Calculated properties

PBEsol gives Na2PbS2 in P-3m1 an orientationally averaged effective hole mass (harmonic average) of 0.907 m_0, a shear modulus (VRH average) of 20.48 GPa, an E_Hill of 52.74 GPa, an elastic stiffness c11 of 68.92 GPa and an elastic stiffness c12 of 29.97 GPa.
r²SCAN+D3(BJ)-ATM gives HfNa2Cl4Br2 in #87 (remark: doubtful) an orientationally averaged effective hole mass (harmonic average) of 2.027 m_0.
r2SCAN gives SnPbTi2O6 in P4mm an orientationally averaged effective hole mass (harmonic average) of 0.582 m_0.
r²SCAN+rVV10 predicts that V2SnBaO8 in #164 (remark: doubtful) has an orientationally averaged effective hole mass (harmonic average) of 2.036 m_0.